With DFT-PBEsol, we obtain for ordered NaZn0.5Hg0.5H3 (Fm-3m) (remark: doubtful: the cell and its end members may not have kept one structure) a mixing enthalpy with respect to Pm-3m NaZnH3 and Pm-3m NaHgH3 of 15.91 meV per atom.